First-principles data

PET-OMAD-S (machine-learned potential) predicts that W2SiC in P4/mmm has a min. optical phonon freq. at Γ (imag. as negative) of -127.6 cm-1.
PBE+D3(BJ) gives W4S7Se in P3m1 (+2.4% biaxial strain in the (0001) plane, other dimensions held) a min. optical phonon freq. at Γ (imag. as negative) of 17.50 cm-1.
DFT (PBEsol) predicts that ScAlN2 in P3m1 has a min. optical phonon freq. at Γ (imag. as negative) of 209.2 cm-1, an orientationally averaged electronic relative permittivity εr,∞ of 5.928, a direction-averaged n(0) of 2.435 and a birefringence n∥ − n⊥ relative to the optic axis of -0.001.
DFT (PBEsol) gives Zn2SeS in P3m1 a min. optical phonon freq. at Γ (imag. as negative) of 45.00 cm-1, an orientationally averaged electronic relative permittivity εr,∞ of 6.638 and a direction-averaged n(0) of 2.576.
PET-OMAD-S (machine-learned potential) gives MgPb2S2Se in P3m1 a min. optical phonon freq. at Γ (imag. as negative) of 47.69 cm-1.
PBE+D4 predicts that ZnMg in P-6m2 ((0001) biaxial strain, ε = +1.5%) has a min. optical phonon freq. at Γ (imag. as negative) of 134.2 cm-1.
MACE-MPA-0 (machine-learned potential) predicts that Nb3TaN4 in P-6m2 has a min. optical phonon freq. at Γ (imag. as negative) of 104.3 cm-1.
PET-OMat-S (machine-learned potential) predicts that ZnCdO2 in P3m1 (+2% biaxial strain in (0001), no Poisson relaxation) has a min. optical phonon freq. at Γ (imag. as negative) of 78.45 cm-1.
PET-OMat-S (machine-learned potential) predicts that an isolated sheet of WSSe (uniaxial ΔL/L0 = +3% along the in-plane direction orthogonal to a shortest lattice vector) has a min. optical phonon freq. at Γ (imag. as negative) of 105.7 cm-1.
DFT (PBE) predicts that KLiAu2S2 in Amm2 (+1.6% biaxial strain in the (001) plane, other dimensions held) has a min. optical phonon freq. at Γ (imag. as negative) of -189.8 cm-1.
DFT (PBEsol) gives InCsO2 in P6_3/mmc (4 GPa) a min. optical phonon freq. at Γ (imag. as negative) of 48.55 cm-1, an orientationally averaged electronic relative permittivity εr,∞ of 4.675, a direction-averaged n(0) of 2.162 and a birefringence n∥ − n⊥ relative to the optic axis of -0.064.
DFT (PBE) predicts that magnesium silicon nitride (MgSiN2) in P3m1 has a min. optical phonon freq. at Γ (imag. as negative) of 207.7 cm-1 and an orientationally averaged electronic relative permittivity εr,∞ of 4.750.
DFT (PBEsol) gives a sheet of MoTe2 (+1% biaxial strain in its plane) a min. optical phonon freq. at Γ (imag. as negative) of 117.5 cm-1.
MACE-MPA-0 (machine-learned potential) gives MoZrS2 in Pmm2 a min. optical phonon freq. at Γ (imag. as negative) of 93.47 cm-1.
PBE+D3(BJ) predicts that zinc-blende gallium arsenide (-1.5% uniaxial deformation along [111]) has a min. optical phonon freq. at Γ (imag. as negative) of 270.2 cm-1.
When AlN (P63mc) is measured, the electronic permittivity is 4.6 and the refractive index is 2.1. DFT (PBEsol) gives wurtzite AlN in P63mc a min. optical phonon freq. at Γ (imag. as negative) of 234.4 cm-1, an orientationally averaged electronic relative permittivity εr,∞ of 4.581, a direction-averaged n(0) of 2.140 and a birefringence n∥ − n⊥ relative to the optic axis of 0.051.
PET-MAD-S 1.6 (machine-learned potential) gives InScYN3 in C2/m a min. optical phonon freq. at Γ (imag. as negative) of 106.1 cm-1.
DFT (PBEsol) gives Sn2SSe in R-3m (on the lattice of Pb2SSe) a min. optical phonon freq. at Γ (imag. as negative) of -65.28 cm-1.
DFT (PBE) gives AlYB2N4 in Pm a min. optical phonon freq. at Γ (imag. as negative) of 39.57 cm-1.
MACE-MPA-0 (machine-learned potential) predicts that Ag3SbO3 in R3c has a min. optical phonon freq. at Γ (imag. as negative) of 37.16 cm-1.
PET-OMat-S (machine-learned potential) gives Bi2VK3O9 in P4/mmm a min. optical phonon freq. at Γ (imag. as negative) of -500.8 cm-1.
DFT (PBEsol) predicts that Ge2Si in I-4m2 ((001) biaxial strain, ε = +2%) has a min. optical phonon freq. at Γ (imag. as negative) of 80.34 cm-1.
In experiments on unstrained BaCl2 (α, Pnma), the refractive index is 1.736. DFT (PBEsol) predicts that barium chloride (BaCl2) in Pnma (-2.25% biaxial strain in (100), no Poisson relaxation) has a min. optical phonon freq. at Γ (imag. as negative) of 40.34 cm-1, an orientationally averaged electronic relative permittivity εr,∞ of 3.496 and a direction-averaged n(0) of 1.870.
GFN1-xTB (tight binding) gives Sc2Ga5InN8 in P-42m a min. optical phonon freq. at Γ (imag. as negative) of 66.75 cm-1.
PET-OMat-S (machine-learned potential) predicts that ZnNiSe2 in R-3m has a min. optical phonon freq. at Γ (imag. as negative) of 61.61 cm-1.
DFT (PBE) predicts that SnGe3Te4 in R-3m has a min. optical phonon freq. at Γ (imag. as negative) of -85.56 cm-1.
DFT (LDA) gives SiGe in Pmm2 ((001) biaxial strain, ε = +1.5%) a min. optical phonon freq. at Γ (imag. as negative) of 73.54 cm-1.
optB88-vdW predicts that an isolated sheet of hafnium silicon telluride (HfSiTe) has a min. optical phonon freq. at Γ (imag. as negative) of 54.47 cm-1.
MACE-MPA-0 (machine-learned potential) gives Sr2HfSnO6 in I4/m a min. optical phonon freq. at Γ (imag. as negative) of -75.18 cm-1.
PET-MAD-S 1.6 (machine-learned potential) predicts that TiNb2TaC4 in P2/m (+1.2% uniaxial strain along [010]) has a min. optical phonon freq. at Γ (imag. as negative) of 102.3 cm-1.
MACE-MPA-0 (machine-learned potential) gives Pd2CoSi6 in Immm a min. optical phonon freq. at Γ (imag. as negative) of 72.48 cm-1.
PET-OMAD-S (machine-learned potential) predicts that PbK4Te3 in I4/mcm has a min. optical phonon freq. at Γ (imag. as negative) of -56.17 cm-1.